Calculated properties

Task: estimate the r2SCAN on HSE06 geometries result for C on O's site next to a vacancy of O in alpha-Al2O3 [R-3c] (charge +1, spin 1/2, about C1 symmetry, nucleus: Al with 5 O at 1.88 to 2.02 Å and 1 C at 1.99 Å, 1.99 Å from the atom with the most spin).
Answer: e²qQ/h of ²⁷Al -6.67 MHz and net unpaired spin inside the atomic Voronoi polyhedron 0.029 electrons